Calculated properties

Within DFT-r2SCAN, a neutral N vacancy in Mg3BN3 (P63/mmc) is found to have a total magnetic moment difference (cell with one vacancy minus perfect cell) of 0.00 μ_B.